Computed values

Q: What does PBEsol give for the (100) facet of KMnTe2 (space group I-4m2) (thickness t = 8.5 Å)?
A: The surface energy σ is 0.3 J/m2.